crystal  space group  theory  result
TeAsCl  #36  rVV10  mh* (harmonic average over directions) 0.604 mₑ
ordered Cd0.5Zn0.5S0.75Se0.25  #42  DFT-PBEsol  E_form -0.7 eV/atom